PBEsol gives N at the O position (next to 2 Ge and 1 Pd) in a sheet of Pd₂GeO₆ (1 in every 30 substituted) (remark: doubtful) an electron affinity of 6.8 eV. rVV10 predicts that a sheet of Sr2CaI6 (C2/m) (2 layers) has an electron affinity of 3.1 eV. HISS gives the (112̄0) facet of trigonal GaMnInF₆ (P312) (8.1 Å thick) an electron affinity of 2.2 eV. PBEsol predicts that the (100) facet of tetragonal Zn₃SSe₂ (I4̄m2) (7.8 Å thick) has an electron affinity of 3.7 eV.